{"compound": "h-BN", "space_group": "P63/mmc", "system": "C on B's site next to N on B's site, at the measured lattice, charge 0, spin 1/2, about C1 symmetry, nucleus: B with 3 N at 1.45 to 1.47 Å, 2.49 Å from the atom with the most spin", "method": "DD-PBE0 on HSE06 geometries", "¹¹B isotropic HFCC [MHz]": 12.2, "dipolar hyperfine coupling T of ¹¹B (A∥ = a_iso + 2T) [MHz]": 2.30, "nuclear quadrupole coupling constant of ¹¹B [MHz]": 3.49, "Voronoi atomic spin population ρ [electrons]": 0.031}